rutile HfO2 by r2SCAN (remark: doubtful: it includes the strain energy of another functional's geometry) → ΔEf -3.88 eV per atom; vs expt.: HfO2 (phase not stated): formation enthalpy -271.5 kcal/mol, or -3.924 eV/atom (298 K)
rhombohedral yttrium gallium aluminum oxide (YGa2AlO6) [R3] by PBE (remark: doubtful: it includes the strain energy of another functional's geometry) → ΔEf -2.45 eV per atom
orthorhombic hafnium iridium silicide (HfIrSi2) [Pmn21] by revPBE (remark: doubtful: it includes the strain energy of another functional's geometry) → ΔEf -0.62 eV per atom
tetragonal Cd4GeO8Si [I-4] by PBE → ΔEf -1.57 eV per atom
Li2SrTaNbS7 [Cmmm] by SCAN (remark: doubtful: it includes the strain energy of another functional's geometry) → ΔEf -1.29 eV per atom
InGaPBi [R3m] by PBE → ΔEf -0.10 eV per atom
4H-GaN, P63mc symmetry prior to optimization by r2SCAN+D3(BJ) (remark: doubtful: it includes the strain energy of another functional's geometry) → ΔEf -0.38 eV per atom
hexagonal indium gallium aluminum oxide (In2GaAlO6) [P-6m2] by rSCAN (remark: doubtful: it includes the strain energy of another functional's geometry) → ΔEf -2.31 eV per atom